Calculated properties

r2SCAN+rVV10 run on vitreous Si4O5N2, reaction Si-N + HF → Si-F + H-N of one molecule with one Si-N bond, state: pre-reaction complex, site: one bond selected for low TS energy, length: 1.62 Å, attacked Si neighbours: 4 N, leaving N neighbours: 2 Si, bond angle at leaving N: 142° (remark: a learned potential made the glass) finished: distance from the attacked Si to the leaving N = 1.64 Å, distance from the attacked Si to the molecule's F = 2.88 Å, distance from the molecule's F to the transferred H = 0.98 Å, distance from the leaving N to the transferred H = 1.70 Å
r2SCAN+rVV10 run on amorphous hydrogenated silicon carbonitride (a-SiCN:H) containing 39 at.% hydrogen (Si36N22C28H54 model), reaction Si-N + H2O → Si-OH + H-N of one molecule with one Si-N bond, at one 1.77 Å bond picked for a low transition state, with the attacked Si bonded to 2 N and 2 C, and the leaving N to 1 H and 2 Si at angles of 116° and 118° to the bond, in the product (remark: the glass is a bond-switching model) finished: distance from the attacked Si to the leaving N = 3.08 Å, distance from the attacked Si to the molecule's O = 1.64 Å, distance from the molecule's O to the transferred H = 2.54 Å, distance from the leaving N to the transferred H = 1.02 Å